| crystal | case | method | remark | result |
|---|---|---|---|---|
| the reaction AlCl2F* → AlCl2* + F* on Al-terminated Ni2Al3(10-11) | - | r2SCAN+rVV10//rev-vdW-DF2 | this method puts whole depositions too far uphill | reaction energy for separately adsorbed reactants and products 0.46 eV |
| Pd(111) with 3.8×10¹⁴ cm⁻² Br adsorbed on the terrace | etch step *PdBr + *Br → PdBr2(g) (the Pd is an adatom, and takes Br from the terrace), simulation cell with a 1.05 nm² cross-section parallel to the surface | rev-vdW-DF2//r2SCAN+rVV10 | not checked against measurements; its electronic state is in doubt; the open-shell product is less sure | net reaction energy after product desorption 3.31 eV; product desorption energy 3.65 eV; E_des of the product from its lowest-energy adsorbed state found 3.72 eV |